DFT results

compound  system  theory  remark  shortest bond from adsorbate Cl to surface Si [angstrom]
Cl2 adsorbed on bare Si0.5Ge0.5(100), with buckled dimers (p(2×2))  coverage 0.82 per nm², reacted: split into 2 × Cl (on Si), 1 Cl-Cl bond opened  r²SCAN+rVV10  one random arrangement of the alloy  2.07